1. CH3CH2OH on Ir(111) in the presence of preadsorbed acac (3.1 ligands/nm²), 1.61 nm² cell, acac: acetylacetonate: rev-vdW-DF2 (remark: the layer has a lower arrangement that the search missed; the search may have missed a lower arrangement of the layer) minimum adsorbate–surface O–Ir distance 2.25 Å, longest C-H bond length in the adsorbate 1.11 Å, intra-adsorbate C–C bond length 1.51 Å, d(C–O) in the adsorbate 1.45 Å, d(O–H) in the adsorbate 1.00 Å